Simulation summary

r2SCAN+rVV10 gives polar orthorhombic (Pca21) ZrO2 with Ca on 6.25% of the cation sites and Nb on 12.5% of the cation sites (zero external stress, one Zr26Nb4Ca2O64 SQS supercell, one domain, index 1 for the long axis and 3 for the polar axis, pointing along P relative to fluorite) (remark: not checked against measurements) a 33 component of the piezoelectric strain tensor d of -1.7 pm/V, a 31 component of the piezoelectric strain tensor d of -3.8 pm/V, a 32 component of the piezoelectric strain tensor d of -3.4 pm/V, a 15 component of the piezoelectric strain tensor d of -2.1 pm/V, a 24 component of the piezoelectric strain tensor d of 14.0 pm/V and a d33,f with in-plane substrate clamping, along c of -3.96 pm/V.